DFT results

Calculations on a Zn-on-C substitution in 4H-CSi (at the 2b Wyckoff position with 4 Si nearest neighbours, average distance 1.88 Å) with DD-RSH-CAM yield a distance from the Zn atom to its nearest neighbour, Si (charge +1) of 2.23 Å, a displacement of the Zn atom from the lattice site (charge +1) of 0.01 Å, a distance from the Zn atom to its nearest neighbour, Si (charge 0) of 2.15 Å, a displacement of the Zn atom from the lattice site (charge 0) of 0.08 Å, a distance from the Zn atom to its nearest neighbour, Si (charge -1) of 2.13 Å and a displacement of the Zn atom from the lattice site (charge -1) of 0.06 Å.